{"formula": "BaMg4Si2", "sg": "Cmmm", "xc": "r2SCAN+rVV10", "net spin moment [μ_B/atom]": 0.0}
{"formula": "Y2(CO3)2(SO4)", "sg": "C2/c", "xc": "DFT-r2SCAN", "net spin moment [μ_B/atom]": 0.0}
{"formula": "Ba(N3)F", "sg": "P6_3/mmc", "xc": "DFT-PBEsol", "net spin moment [μ_B/atom]": 0.0}
{"formula": "ZrTaN3", "sg": "R3c", "xc": "DFT-r2SCAN", "net spin moment [μ_B/atom]": 0.0}
{"formula": "TlAgS", "sg": "Pnma", "xc": "DFT-r2SCAN", "net spin moment [μ_B/atom]": 0.0}
{"formula": "SbSeCl", "sg": "P21/m", "xc": "r2SCAN+D4", "net spin moment [μ_B/atom]": 0.0}
{"formula": "lead fluoroberyllate", "sg": "Pnma", "xc": "DFT-r2SCAN", "net spin moment [μ_B/atom]": 0.0}
{"formula": "RaBaSb", "sg": "I4/mmm", "xc": "r2SCAN+rVV10", "net spin moment [μ_B/atom]": 0.0}
{"formula": "CsYSCl2", "sg": "P4/mmm", "xc": "r2SCAN+rVV10", "net spin moment [μ_B/atom]": 0.0}
{"formula": "ditantalum nitride", "sg": "P-3m1", "xc": "DFT-r2SCAN", "net spin moment [μ_B/atom]": 0.0}
{"formula": "MgPdCuSi", "sg": "F-43m", "xc": "DFT-r2SCAN", "net spin moment [μ_B/atom]": 0.0}
{"formula": "inverse perovskite Dy3InN", "xc": "DFT-r2SCAN", "remark": "4f moments left out", "net spin moment [μ_B/atom]": 0.0}
{"formula": "Mg2Ru(CN)6", "sg": "P-31m", "xc": "r2SCAN+rVV10", "net spin moment [μ_B/atom]": 0.0}
{"formula": "Li2RhAl", "sg": "Fm-3m", "xc": "DFT-r2SCAN", "net spin moment [μ_B/atom]": 0.0}
{"formula": "YbCd2Sn", "sg": "P4/mmm", "xc": "BEEF-vdW", "net spin moment [μ_B/atom]": 0.0}
{"formula": "Sc2ZrNbN4", "sg": "P4/mmm", "xc": "DFT-r2SCAN", "net spin moment [μ_B/atom]": 0.0}
{"formula": "Rb2TiMo3O12", "sg": "R32", "xc": "DFT-r2SCAN", "net spin moment [μ_B/atom]": 0.0}
{"formula": "KSn3P3", "sg": "P3m1", "xc": "r2SCAN+rVV10", "net spin moment [μ_B/atom]": 0.0}
{"formula": "BaMg2Hg2", "sg": "I4/mmm", "xc": "DFT-PBEsol", "net spin moment [μ_B/atom]": 0.0}
{"formula": "BaAg2InSn", "sg": "I4mm", "xc": "DFT-r2SCAN", "net spin moment [μ_B/atom]": 0.0}
{"formula": "CuAuI2", "sg": "I-42d", "xc": "r2SCAN+rVV10", "net spin moment [μ_B/atom]": 0.0}
{"formula": "Nb2RuH2", "sg": "I4/mmm", "xc": "DFT-r2SCAN", "net spin moment [μ_B/atom]": 0.0}
{"formula": "SrPd2Cd2", "sg": "I4/mmm", "xc": "DFT-r2SCAN", "net spin moment [μ_B/atom]": 0.0}
{"formula": "LiSrBi2", "sg": "P4/nmm", "xc": "DFT-r2SCAN", "net spin moment [μ_B/atom]": 0.0}
{"formula": "lead iodate", "sg": "Pbcn", "xc": "r2SCAN+rVV10", "net spin moment [μ_B/atom]": 0.0}
{"formula": "ordered Sr0.5Ca0.5", "sg": "Pm-3m", "xc": "DFT-r2SCAN", "remark": "the magnetic order is undecided", "net spin moment [μ_B/atom]": 0.2}
{"formula": "SrIrSb", "sg": "I4_1md", "xc": "DFT-r2SCAN", "net spin moment [μ_B/atom]": 0.0}
{"formula": "chalcopyrite AgInS2", "sg": "I-42d", "xc": "DFT-HSE06", "net spin moment [μ_B/atom]": 0.0}
{"formula": "Li4(OH)3Cl", "sg": "P2_1/m", "xc": "DFT-r2SCAN", "net spin moment [μ_B/atom]": 0.0}
{"formula": "ordered Cd0.75Zn0.25GeO3", "sg": "R3", "xc": "DFT-r2SCAN", "net spin moment [μ_B/atom]": 0.0}
{"formula": "K8Hf4Te3F18", "sg": "P63/m", "xc": "DFT-r2SCAN", "net spin moment [μ_B/atom]": 0.0}
{"formula": "K2Ge2Si2O7", "sg": "P-3m1", "xc": "r2SCAN+rVV10", "net spin moment [μ_B/atom]": 0.0}